Simulation summary

MnRh2SeO8 (space group P2/m) by MACE-MPA-0 (machine-learned potential) (remark: doubtful) => Hill shear modulus 62.90 GPa, Hill Young's modulus E_H 163.6 GPa, Hill-averaged Poisson ratio 0.301, polycrystalline longitudinal elastic wave velocity v_l 6.132 km s⁻¹, v_t (polycrystal) 3.273 km s⁻¹, Θ_D (elastic) 489.1 K
Pb2CdSnS4 (space group R-3m) by DFT (PBEsol) => Hill shear modulus 27.41 GPa, Hill Young's modulus E_H 72.19 GPa, C11 98.56 GPa, C12 48.23 GPa, C13 51.25 GPa
AsFCl2 (space group Cm) by PET-MAD-S 1.6+D3(BJ) (machine-learned potential) (remark: doubtful: it relaxed to a cell whose proportions differ from the given one's by over 8%) => Hill shear modulus 3.75 GPa, Hill Young's modulus E_H 9.67 GPa, Hill-averaged Poisson ratio 0.290
B3AlNP3 (space group Amm2) by GFN1-xTB (tight binding) => Hill shear modulus 91.89 GPa, Hill Young's modulus E_H 225.8 GPa, Hill-averaged Poisson ratio 0.229, Vickers hardness H_V from an empirical formula 13.88 GPa, polycrystalline longitudinal elastic wave velocity v_l 9.613 km s⁻¹, v_t (polycrystal) 5.702 km s⁻¹
ordered Hg0.25Cd0.75Se0.25Te0.75 (space group Cm) by DFT (PBEsol) => Hill shear modulus 13.56 GPa, Hill Young's modulus E_H 36.80 GPa, Hill-averaged Poisson ratio 0.357, polycrystalline longitudinal elastic wave velocity v_l 3.103 km s⁻¹, v_t (polycrystal) 1.462 km s⁻¹, Θ_D (elastic) 153.2 K
Cs2ScCl5 (space group P4/mmm) by PET-OMAD-S (machine-learned potential) => Hill shear modulus 7.09 GPa, Hill Young's modulus E_H 17.74 GPa, C11 19.38 GPa, C12 1.84 GPa, C13 6.41 GPa, C33 52.96 GPa
K2PbMo2O8 (space group R-3m) by MACE-MPA-0 (machine-learned potential) => Hill shear modulus 7.57 GPa, Hill Young's modulus E_H 20.96 GPa, C11 49.24 GPa, C12 19.79 GPa, C13 17.44 GPa, C33 66.91 GPa
In7PAs4Sb2 (space group R3m) by DFT (r2SCAN) => Hill shear modulus 26.15 GPa, Hill Young's modulus E_H 67.45 GPa, C11 92.63 GPa, C12 36.61 GPa, C13 30.16 GPa, C33 102.0 GPa
TlNa2Bi (space group Pmmn) by SG4 => Hill shear modulus 17.16 GPa, Hill Young's modulus E_H 41.65 GPa, Hill-averaged Poisson ratio 0.214, polycrystalline longitudinal elastic wave velocity v_l 2.610 km s⁻¹, v_t (polycrystal) 1.574 km s⁻¹
CdSbI (space group P21/m) by SevenNet-0+D3(BJ) (machine-learned potential) (remark: doubtful: the cell is unstable against strain in DFT) => Hill shear modulus 4.97 GPa, Hill Young's modulus E_H 13.71 GPa, Hill-averaged Poisson ratio 0.378
WTiCSi (space group R3m) by PET-MAD-S 1.6 (machine-learned potential) => Hill shear modulus 96.13 GPa, Hill Young's modulus E_H 248.4 GPa, C11 296.9 GPa, C12 116.7 GPa, C13 156.1 GPa, C33 361.1 GPa
Pb3Sn2ZnS6 (space group C2/m) by DFT (PBEsol) => Hill shear modulus 19.26 GPa, Hill Young's modulus E_H 51.04 GPa, Hill-averaged Poisson ratio 0.325, polycrystalline longitudinal elastic wave velocity v_l 3.360 km s⁻¹, v_t (polycrystal) 1.710 km s⁻¹, Θ_D (elastic) 199.3 K
V2TaGe6 (space group C222) by MACE-MPA-0 (machine-learned potential) => Hill shear modulus 109.9 GPa, Hill Young's modulus E_H 271.4 GPa, Hill-averaged Poisson ratio 0.234, polycrystalline longitudinal elastic wave velocity v_l 6.046 km s⁻¹, v_t (polycrystal) 3.561 km s⁻¹, Θ_D (elastic) 473.3 K
SrZrTi2O7 (space group C2) by rigid-ion Morse (force field) => Hill shear modulus 34.87 GPa, Hill Young's modulus E_H 95.24 GPa, Hill-averaged Poisson ratio 0.366, polycrystalline longitudinal elastic wave velocity v_l 6.485 km s⁻¹, v_t (polycrystal) 2.984 km s⁻¹, Θ_D (elastic) 406.8 K
Ta3Fe (space group Pm-3n) by PET-OMat-S (machine-learned potential) => Hill shear modulus 69.01 GPa, Hill Young's modulus E_H 185.5 GPa, C11 345.7 GPa, C12 124.4 GPa, C44 49.81 GPa, Hill-averaged Poisson ratio 0.344
Sn2BO3Br (space group P321), in the Pb2BO3Br lattice by DFT (r2SCAN) => Hill shear modulus 13.51 GPa, Hill Young's modulus E_H 34.76 GPa, C11 66.15 GPa, C12 37.21 GPa, C13 8.90 GPa